Simulation summary

CaLa2O4 (space group Fd-3m), neutral Ca vacancy, 28-atom cell by GGA-PBEsol => net spin moment of the cell 2 μB, largest spin moment on one atom 0.217 μB
Cs4HBr3 (space group Cmmm), tellurium at the bromine position (site 1 of 2), 16.7% Te doping by SOGGA => net spin moment of the cell 1 μB, largest spin moment on one atom 0.332 μB